With r2SCAN+rVV10, we obtain for polar orthorhombic (Pca21) HfO2 with Y on 12.5% of the cation sites and compensating vacancies on 3.12% of the O sites ((001) film at -2% biaxial strain, one quasi-random Hf28Y4O62 cell, uniform polarization reversal through the tetragonal structure) a mean anion shift relative to the cation sublattice of 0.421 Å and an effective charge per anion over the polarisation reversal path of -2.06 e.